{"formula": "orthorhombic InAl2N3", "sg": "Cmc21", "xc": "r²SCAN", "⟨q_Bader⟩(In) [e]": 1.55, "⟨q_Bader⟩(Al) [e]": 2.48, "⟨q_Bader⟩(N) [e]": -2.17}
{"formula": "orthorhombic Sc2Cu2Ge3", "sg": "Cmcm", "xc": "r²SCAN", "⟨q_Bader⟩(Sc) [e]": 1.54, "⟨q_Bader⟩(Cu) [e]": -0.22, "⟨q_Bader⟩(Ge) [e]": -0.88}
{"formula": "monoclinic AgPtTe4", "sg": "C2/m", "xc": "r2SCAN+rVV10", "⟨q_Bader⟩(Ag) [e]": 0.07, "⟨q_Bader⟩(Pt) [e]": -0.43, "⟨q_Bader⟩(Te) [e]": 0.09}
{"formula": "hexagonal Ti3Rh3Ge2Si", "sg": "P-62m", "xc": "r²SCAN", "⟨q_Bader⟩(Ti) [e]": 1.46, "⟨q_Bader⟩(Rh) [e]": -1.00, "⟨q_Bader⟩(Ge) [e]": -0.81, "⟨q_Bader⟩(Si) [e]": 0.26}
{"formula": "monoclinic CaZn11Al", "sg": "C2/m", "xc": "r²SCAN", "⟨q_Bader⟩(Ca) [e]": 1.34, "⟨q_Bader⟩(Zn) [e]": -0.21, "⟨q_Bader⟩(Al) [e]": 0.93}
{"formula": "Yb2HfH8", "sg": "Imm2", "xc": "r²SCAN", "⟨q_Bader⟩(Yb) [e]": 1.52, "⟨q_Bader⟩(Hf) [e]": 2.01, "⟨q_Bader⟩(H) [e]": -0.63}
{"formula": "tetragonal AgCuRuF6", "sg": "P42nm", "xc": "r²SCAN", "⟨q_Bader⟩(Ag) [e]": 0.86, "⟨q_Bader⟩(Cu) [e]": 1.17, "⟨q_Bader⟩(Ru) [e]": 1.99, "⟨q_Bader⟩(F) [e]": -0.67}
{"formula": "tetragonal HfVSi", "sg": "P4/nmm", "xc": "r²SCAN", "⟨q_Bader⟩(Hf) [e]": 1.32, "⟨q_Bader⟩(V) [e]": 0.57, "⟨q_Bader⟩(Si) [e]": -1.89}